First-principles data

Calculations on free-standing rs-MgO(110) (bulk space group Fm-3m, thickness of 10 cation layers) (2×2 cell, with 2 × (O replaced by NH) on each face per 50 Å² cell) with r2SCAN+rVV10 (remark: not checked against measurements; sensitive to the arrangement of H) yield an average bond length of NH bonded to 4 cations on the surface with the higher vacuum level of 2.16 Å, an average Bader charge of NH bonded to 4 cations on the surface with the higher vacuum level of -1.59 e, a mean d(M–O_4c) on the higher-E_vac face of 2.02 Å and a mean Bader charge qB of oxygen with 4 cation neighbours at the face where the vacuum level is higher of -1.64 e.